We ran PBEsol on LaPtSb [I4<sub>1</sub>md, No. 109] and found that its in-plane ρλ product is 21.76 10⁻¹⁶ Ω m², its bulk resistivity × MFP, c direction is 41.79 10⁻¹⁶ Ω m², its ν (Hill average) is 0.397, its polycrystalline longitudinal sound velocity is 3.653 km/s, its polycrystalline transverse sound velocity is 1.508 km/s and its θ<sub>D</sub> from the mean sound velocity is 173.4 K.

We ran r2SCAN on V<sub>2</sub>CuAl [I4/mmm, No. 139] and found that its in-plane ρλ product is 7.641 10⁻¹⁶ Ω m² and its bulk resistivity × MFP, c direction is 16.17 10⁻¹⁶ Ω m².

We ran PBEsol on YAu<sub>5</sub> [P4/mmm, No. 123] and found that its in-plane ρλ product is 13.32 10⁻¹⁶ Ω m², its bulk resistivity × MFP, c direction is 13.25 10⁻¹⁶ Ω m², its ν (Hill average) is 0.393, its polycrystalline longitudinal sound velocity is 3.319 km/s, its polycrystalline transverse sound velocity is 1.391 km/s and its θ<sub>D</sub> from the mean sound velocity is 176.3 K.

When Lu2GaTe [R-3m] is calculated with r2SCAN, the in-plane ρλ product is 16.88 10⁻¹⁶ Ω m² and the bulk resistivity × MFP, c direction is 82.37 10⁻¹⁶ Ω m².

When RuNiRh [I4mm, No. 107] is calculated with r2SCAN+rVV10, the in-plane ρλ product is 4.566 10⁻¹⁶ Ω m² and the bulk resistivity × MFP, c direction is 6.346 10⁻¹⁶ Ω m².